Calculated properties

We ran harmonic transition-state theory on optB88-vdW//rev-vdW-DF2 on the reaction MoO2Cl2* + Al* → MoO2Cl* + AlCl* on Mo(321) precovered with 5.4 Al per nm² (simulation cell of 1.11 nm² in the surface plane) (remark: the same calculation in rev-vdW-DF2 missed its lab check on clean surfaces' barriers; it may split as it lands; may be too fast, as any rise to the separated fragments isn't counted) and found that its log10 of the forward rate coefficient in s⁻¹ per surface site at 200 °C, for unit coverages of the reactants is 8.7, its log10 of the forward rate coefficient in s⁻¹ per surface site at 300 °C, for unit coverages of the reactants is 9.4 and its log10 of the forward rate coefficient in s⁻¹ per surface site at 400 °C, for unit coverages of the reactants is 9.9.
When the reaction Rh(cyclo[C(CH2)CHCHCHCH])* → Rh* + cyclo[C(CH2)CHCHCHCH]* on Rh(211) is calculated with harmonic transition-state theory on RPBE//rev-vdW-DF2 (remark: an adsorbate's ring lies on the surface, and has nearly left its metal), the 200 °C forward rate constant, log10(k/s⁻¹) is 7.4, the 300 °C forward rate constant, log10(k/s⁻¹) is 8.4 and the 400 °C forward rate constant, log10(k/s⁻¹) is 9.0.
When the reaction Sc(Me-amd)3* → Sc(Me-amd)2* + Me-amd* on Al/Sc-terminated Al3Sc(111) precovered with 6.9 H per nm² (2.03 nm² cell, Me-amd: N,N'-dimethylacetamidinate) is calculated with harmonic transition-state theory on r2SCAN+rVV10//rev-vdW-DF2 (remark: the same calculation in rev-vdW-DF2 missed its lab check on clean surfaces' barriers; the layer rearranges into a higher form than its reference, and a lower one may exist; the search may have missed a lower arrangement of the layer; may be too fast, as any rise to the separated fragments isn't counted), the 200 °C forward rate constant, log10(k/s⁻¹) is 9.4, the 300 °C forward rate constant, log10(k/s⁻¹) is 10.0, the 400 °C forward rate constant, log10(k/s⁻¹) is 10.4 and the log10 of the reactive sticking probability at 300 °C, assuming no blocking by the layer is 0.0.
When the reaction Mo((CH3)3CN)(N(CH3)2)2* → Mo(N(CH3)2)2* + (CH3)3CN* on Mo/Si-terminated tetragonal MoSi2(110) is calculated with harmonic transition-state theory on rev-vdW-DF2 (remark: this method missed its lab check on barriers), the 200 °C forward rate constant, log10(k/s⁻¹) is 1.0, the 300 °C forward rate constant, log10(k/s⁻¹) is 3.1, the 400 °C forward rate constant, log10(k/s⁻¹) is 4.6 and the base-10 logarithm of the per-site reverse rate constant in s⁻¹ at 300 °C and unit coverages is -3.5.
We ran harmonic transition-state theory on optB88-vdW//rev-vdW-DF2 on adsorbed H2O → adsorbed OH + adsorbed H on θ-CuAl2(101) with Al/Cu termination (remark: the same calculation in rev-vdW-DF2 missed its lab check on barriers) and found that its 200 °C forward rate constant, log10(k/s⁻¹) is 10.2, its 300 °C forward rate constant, log10(k/s⁻¹) is 10.6, its 400 °C forward rate constant, log10(k/s⁻¹) is 11.0, its base-10 logarithm of the per-site reverse rate constant in s⁻¹ at 300 °C and unit coverages is 1.7 and its log10 of the reaction probability per incident gas molecule at 300 °C is -0.6.
We ran harmonic transition-state theory on rev-vdW-DF2 on the reaction Ru(PhEt)(chd)* → Ru(chd)* + PhEt* on Ru(0001) precovered with 3.8 NH per nm² (1.59 nm² cell, PhEt: ethylbenzene, chd: 1,3-cyclohexadiene) (remark: this method missed its lab check on clean surfaces' barriers; may be too fast, as any rise to the separated fragments isn't counted) and found that its 200 °C forward rate constant, log10(k/s⁻¹) is 1.3, its 300 °C forward rate constant, log10(k/s⁻¹) is 3.3 and its 400 °C forward rate constant, log10(k/s⁻¹) is 4.7.
When the reaction Si3H8* → SiH3SiH2* + SiH3* on Si-terminated CoSi2(111) precovered with 2.7 Me-amd per nm² (1.49 nm² cell, Me-amd: N,N'-dimethylacetamidinate) is calculated with harmonic transition-state theory on optB88-vdW//rev-vdW-DF2 (remark: the same calculation in rev-vdW-DF2 missed its lab check on clean surfaces' barriers; the layer has a lower arrangement that the search missed; the barrier may be too high, as the path starts above the reactants' lowest state; the layer rearranges into a higher form than its reference, and a lower one may exist), the 200 °C forward rate constant, log10(k/s⁻¹) is -1.0, the 300 °C forward rate constant, log10(k/s⁻¹) is 1.2, the 400 °C forward rate constant, log10(k/s⁻¹) is 2.8 and the log10 of the reactive sticking probability at 300 °C, assuming no blocking by the layer is -9.9.
When the step in which adsorbed cyclo[CH(SiI3)CHCHCHCH] gives up I to the mixed Ni/Si-terminated NiSi(010) surface (axes b < a < c), leaving cyclo[CH(SiI2)CHCHCHCH]* is calculated with harmonic transition-state theory on rev-vdW-DF2 (remark: this method missed its lab check on barriers), the 200 °C forward rate constant, log10(k/s⁻¹) is 9.0, the 300 °C forward rate constant, log10(k/s⁻¹) is 9.7, the 400 °C forward rate constant, log10(k/s⁻¹) is 10.1 and the log10 of the reaction probability per incident gas molecule at 300 °C is 0.0.